Sr3ZnVO6 (Cc) was studied in PBE+U, where its formation energy equals -2.8 eV per atom.